Calculated properties

An O atom (bonded to 2 In, 1 Ga and 1 Zn; 3.56 Å from the defect) at interstitial H (charge -1; as a hydroxyl; nearest metals Zn at 2.4 Å, In at 2.7 Å, In at 2.8 Å, Zn at 2.9 Å and In at 2.9 Å) in amorphous InGaZnO4 of low density (4.75 g/cm³) was studied in DFT (r2SCAN) (remark: not checked against measurements; a learned potential made the glass; metals trap two of the electrons, and in HSE06 such forms are almost never as stable as charge +1; includes a lasting rearrangement of the glass; without the cell's charged background, about 0.2 eV higher per unit of positive charge; with the core hole its sign may differ), where its initial-state chemical shift of the O 1s binding energy from its mean in the defect-free film equals 0.80 eV and its initial-state O 1s core-level binding energy shift relative to the same atom in the defect-free structure equals 0.08 eV.